Calculated properties

formula	case	functional	remark	result
two-atom system of uncharged Sc and Rh in free space	lowest electronic state found, classical scattering, repulsive part of the potential, Rh projectile on a stationary Sc target, lab-frame energy	scalar-relativistic r2SCAN	not checked against measurements	nuclear stopping cross section (at 329 eV) 508 eV Å²; nuclear stopping cross section (at 987 eV) 990 eV Å²; nuclear stopping cross section (at 3289 eV) 1870 eV Å²; nuclear stopping cross section (at 9867 eV) 2830 eV Å²
glassy SiO_x at x = 1.75 (Si40O70 structural model)	reaction Si-Si + H2O → Si-OH + H-Si of one molecule with one Si-Si bond, at one 2.32 Å bond picked for a low transition state and as typical, with the attacked Si bonded to 3 O and 1 Si, and the leaving Si to 3 O and 1 Si at angles of 103°, 111° and 119° to the bond, at the transition state	r2SCAN+rVV10	the glass is a bond-switching model; other bonds change too	Bader charge of the attacked Si 3.16 e; Bader charge of the leaving Si 2.69 e; Bader charge of the molecule's O -1.32 e; Bader charge of the transferred H -0.27 e
InGaZnO4 in the amorphous state	Zn atom (neighbours O at 1.97, 1.99 and 2.00 Å; H at 1.63 Å; nearest metal Zn at 2.71 Å; 1.63 Å from the defect) at an O vacancy holding two H (charge +1; as two H on metals; the missing O was bonded to 1 Ga and 3 Zn; nearest metals Zn at 1.8 Å, Zn at 1.9 Å, Zn at 2.6 Å, Ga at 3.1 Å and In at 3.4 Å)	LAK on r2SCAN geometries	a learned potential made the glass; the structure isn't a minimum in HSE06; this form is never the stable one in HSE06	net s spin on the atom (in its PAW sphere) 0.008 electrons; net p spin on the atom (in its PAW sphere) 0.013 electrons; net d spin on the atom (in its PAW sphere) 0.005 electrons
clean W(110) surface	reaction BuCCH → C6H9* + H* (by C-H scission; BuCCH = 1-hexyne), in-plane cell area 1.13 nm²	optB88-vdW//r2SCAN+rVV10	r2SCAN+rVV10 missed its lab check on barriers	activation barrier (from the adsorbed state) 1.15 eV; transition-state energy (relative to the separated reactants) -3.29 eV